{"compound": "tetragonal SnHgNa2Se4", "space_group": "I-4, no. 82", "system": "(100) slab, d_slab = 16.8 Å", "method": "HSE06", "surface energy per unit area [J/m^2]": 0.2}
{"compound": "Sr3MnN3", "space_group": "P63/m", "system": "(0001) surface, 10.4 Å film", "method": "HSE06", "remark": "doubtful: it includes the strain energy of another functional's geometry", "surface energy per unit area [J/m^2]": 0.6}
{"compound": "tetragonal VZr4CN4", "space_group": "I4mm, no. 107", "system": "(110) slab, d_slab = 9.0 Å", "method": "r²SCAN+rVV10", "remark": "doubtful: it includes the strain energy of another functional's geometry", "surface energy per unit area [J/m^2]": 1.8}
{"compound": "CaAuAs", "space_group": "P-6m2", "system": "(11-20) surface, 19.5 Å film", "method": "BEEF-vdW", "remark": "doubtful: it includes the strain energy of another functional's geometry", "surface energy per unit area [J/m^2]": 0.7}
{"compound": "tetragonal AuNi", "space_group": "P4/nmm, no. 129", "system": "(001) slab, d_slab = 13.9 Å", "method": "HSE06", "remark": "doubtful: it includes the strain energy of another functional's geometry", "surface energy per unit area [J/m^2]": 0.8}
{"compound": "tetragonal Co4Rh", "space_group": "I4/mmm, no. 139", "system": "(101) slab, d_slab = 10.1 Å", "method": "BEEF-vdW", "remark": "doubtful: it includes the strain energy of another functional's geometry", "surface energy per unit area [J/m^2]": 2.3}
{"compound": "Hf2TaAu", "space_group": "P4/mmm", "system": "(110) surface, 7.1 Å film", "method": "SG4", "remark": "doubtful: it includes the strain energy of another functional's geometry", "surface energy per unit area [J/m^2]": 2.1}
{"compound": "LaCo2Ga5", "space_group": "Immm", "system": "(010) surface, 10.2 Å film", "method": "HSE06", "remark": "doubtful: it includes the strain energy of another functional's geometry", "surface energy per unit area [J/m^2]": 1.3}
{"compound": "monoclinic WCaBa2O6", "space_group": "C2/m, no. 12", "system": "(010) slab, d_slab = 11.8 Å", "method": "PET-OMat-S (machine-learned potential)", "surface energy per unit area [J/m^2]": 0.9}
{"compound": "AuAl", "space_group": "P4/nmm", "system": "(001) surface, 10.5 Å film", "method": "LDA", "remark": "doubtful: it includes the strain energy of another functional's geometry", "surface energy per unit area [J/m^2]": 1.1}
{"compound": "rhombohedral AuPt3Sb8", "space_group": "R-3, no. 148", "system": "(0001) slab, d_slab = 11.3 Å", "method": "HISS", "remark": "doubtful: it includes the strain energy of another functional's geometry", "surface energy per unit area [J/m^2]": 1.3}
{"compound": "Rb2P2MnS6", "space_group": "P21/c", "system": "(010) surface, 18.3 Å film", "method": "r²SCAN", "surface energy per unit area [J/m^2]": 0.1}
{"compound": "Y2Pt6P", "space_group": "R-3m", "system": "(0001) surface, 17.0 Å film", "method": "PET-OMAD-S (machine-learned potential)", "surface energy per unit area [J/m^2]": 1.1}
{"compound": "Ta4C2N", "space_group": "R-3m", "system": "(11-20) surface, 7.8 Å film", "method": "LDA", "remark": "doubtful: it includes the strain energy of another functional's geometry", "surface energy per unit area [J/m^2]": 3.7}
{"compound": "orthorhombic GaRhY", "space_group": "Pnma, no. 62", "system": "(010) slab, d_slab = 8.5 Å", "method": "LDA", "remark": "doubtful: it includes the strain energy of another functional's geometry", "surface energy per unit area [J/m^2]": 1.7}
{"compound": "orthorhombic AgYSrSTe2", "space_group": "Cmcm, no. 63", "system": "(010) slab, d_slab = 21.4 Å", "method": "HSE06", "surface energy per unit area [J/m^2]": 0.5}
{"compound": "orthorhombic InSr2As2", "space_group": "Cmc2_1, no. 36", "system": "(100) slab, d_slab = 8.6 Å", "method": "PBEsol", "surface energy per unit area [J/m^2]": 0.6}
{"compound": "tetragonal NiCaAsN", "space_group": "P4/nmm, no. 129", "system": "(100) slab, d_slab = 5.5 Å", "method": "PBEsol", "surface energy per unit area [J/m^2]": 1.2}
{"compound": "CrFeSi", "space_group": "F-43m", "system": "(110) surface, 16.8 Å film", "method": "MS2", "remark": "doubtful: it includes the strain energy of another functional's geometry", "surface energy per unit area [J/m^2]": 3.1}
{"compound": "tetragonal Zn3Ca2Sr", "space_group": "P4/mmm, no. 123", "system": "(101) slab, d_slab = 10.5 Å", "method": "PBEsol", "surface energy per unit area [J/m^2]": 0.8}
{"compound": "tetragonal AlCu8", "space_group": "I4/mmm, no. 139", "system": "(110) slab, d_slab = 10.8 Å", "method": "PBEsol", "surface energy per unit area [J/m^2]": 1.8}
{"compound": "TiPdSi", "space_group": "Pnma", "system": "(010) surface, 5.6 Å film", "method": "HSE06", "remark": "doubtful: it includes the strain energy of another functional's geometry", "surface energy per unit area [J/m^2]": 2.4}
{"compound": "TaWO4", "space_group": "Pmn21", "system": "(100) surface, 8.3 Å film", "method": "HSE06", "remark": "doubtful: it includes the strain energy of another functional's geometry", "surface energy per unit area [J/m^2]": 1.2}
{"compound": "monoclinic Zn2Fr2Te3", "space_group": "C2/m, no. 12", "system": "(010) slab, d_slab = 11.2 Å", "method": "PBEsol+U", "remark": "doubtful: it includes the strain energy of another functional's geometry", "surface energy per unit area [J/m^2]": 0.2}
{"compound": "tetragonal SnRh2Y", "space_group": "I4/mmm, no. 139", "system": "(100) slab, d_slab = 4.5 Å", "method": "TM", "remark": "doubtful: it includes the strain energy of another functional's geometry", "surface energy per unit area [J/m^2]": 1.4}
{"compound": "trigonal PdCaSeO6", "space_group": "P312, no. 149", "system": "(11-20) slab, d_slab = 10.0 Å", "method": "MS-PBEl", "remark": "doubtful: it includes the strain energy of another functional's geometry", "surface energy per unit area [J/m^2]": 1.2}
{"compound": "LaRhSi2", "space_group": "Cmcm", "system": "(001) surface, 4.2 Å film", "method": "r²SCAN", "remark": "doubtful: it includes the strain energy of another functional's geometry", "surface energy per unit area [J/m^2]": 1.4}
{"compound": "KIrS2", "space_group": "P-3m1", "system": "(11-20) surface, 14.7 Å film", "method": "r²SCAN+SOC", "remark": "doubtful: it includes the strain energy of another functional's geometry", "surface energy per unit area [J/m^2]": 0.9}
{"compound": "alpha-cristobalite SiO2", "space_group": "P4_12_12, no. 92", "system": "(001) slab, d_slab = 5.3 Å", "method": "BKS (force field)", "surface energy per unit area [J/m^2]": 3.1, "measured": "SiO2 (amorphous): mean surface energy = 0.259 J/m² (296 K, heat of solution)"}
{"compound": "rhombohedral NiPdCo3", "space_group": "R3m, no. 160", "system": "(11-20) slab, d_slab = 5.1 Å", "method": "PBEsol", "surface energy per unit area [J/m^2]": 2.4}
{"compound": "monoclinic IrBa3O6", "space_group": "C2/m, no. 12", "system": "(010) slab, d_slab = 6.0 Å", "method": "HSE06", "remark": "not the ground state; doubtful: it includes the strain energy of another functional's geometry", "surface energy per unit area [J/m^2]": 0.6}
{"compound": "orthorhombic ZnTiZr4", "space_group": "Cmmm, no. 65", "system": "(100) slab, d_slab = 10.8 Å", "method": "PBEsol", "surface energy per unit area [J/m^2]": 1.7}